{"formula": "HfVO4", "sg": "I41md", "case": "(110) surface, 7.1 Å film", "xc": "PBE", "E_surf [J m-2]": 0.7}
{"formula": "CuTa (11-20) surface", "sg": "R-3m, no. 166", "case": "7.0 Å slab", "xc": "ADP (force field)", "E_surf [J m-2]": 2.2}
{"formula": "TaNbFe4Al2", "sg": "R-3m", "case": "(11-20) surface, 8.4 Å film", "xc": "optB88-vdW", "remark": "doubtful: it includes the strain energy of another functional's geometry", "E_surf [J m-2]": 2.9}
{"formula": "zinc-blende GaSb", "sg": "F-43m", "case": "(110) surface, 17.3 Å film", "xc": "MACE-MPA-0 (machine-learned potential)", "E_surf [J m-2]": 0.4}
{"formula": "In5As3Sb2", "sg": "I-4m2", "case": "(100) surface, 4.4 Å film", "xc": "PBE+D4", "remark": "doubtful: it includes the strain energy of another functional's geometry", "E_surf [J m-2]": 0.5}
{"formula": "CaSr2F6 (11-20) surface", "sg": "P-3m1, no. 164", "case": "3.9 Å slab", "xc": "PET-MAD-S 1.6+D3(BJ) (machine-learned potential)", "E_surf [J m-2]": 0.7}
{"formula": "SnPbSeTe", "sg": "P4/nmm", "case": "(100) surface, 6.6 Å film", "xc": "r2SCAN", "E_surf [J m-2]": 0.4}
{"formula": "α-quartz silicon dioxide (0001) surface", "sg": "P3_221, no. 154", "case": "11.0 Å slab", "xc": "PBE", "E_surf [J m-2]": 2.2, "measured": "SiO2 (quartz, P3121): mean surface energy = 0.78 J/m² (powder)"}
{"formula": "NiCoGeSi (0 1 0) surface", "sg": "Pmc2_1, no. 26", "case": "17.3 Å slab", "xc": "PBEsol", "E_surf [J m-2]": 2.4}
{"formula": "AlIn2As2Sb (11-20) surface", "sg": "P3m1, no. 156", "case": "6.5 Å slab", "xc": "PET-OMAD-S (machine-learned potential)", "E_surf [J m-2]": 0.5}
{"formula": "Cu4Ag3Pt (11-20) surface", "sg": "R3m, no. 160", "case": "6.8 Å slab", "xc": "PET-OMat-S (machine-learned potential)", "E_surf [J m-2]": 1.2}
{"formula": "wurtzite magnesium telluride (11-20) surface", "sg": "P6_3mc, no. 186", "case": "6.8 Å slab", "xc": "r²SCAN+rVV10", "remark": "doubtful: it includes the strain energy of another functional's geometry", "E_surf [J m-2]": 0.5}
{"formula": "C40 molybdenum disilicide (0001) surface", "case": "6.6 Å slab", "xc": "PBEsol", "E_surf [J m-2]": 2.3}
{"formula": "ScAlN2", "sg": "P4/mmm", "case": "(110) surface, 8.7 Å film", "xc": "rev-vdW-DF2", "remark": "doubtful: it includes the strain energy of another functional's geometry", "E_surf [J m-2]": 1.3}
{"formula": "Ga6NbTa (1 1 0) surface", "sg": "Cmme, no. 67", "case": "4.6 Å slab", "xc": "PBE", "E_surf [J m-2]": 1.1}
{"formula": "wurtzite zinc(II) selenide (10-10) surface", "case": "6.9 Å slab", "xc": "PBEsol", "E_surf [J m-2]": 0.4, "measured": "ZnSe (F-43m): surface energy = 0.6 J/m² ((110) face, fracture energy, fracture experiments)"}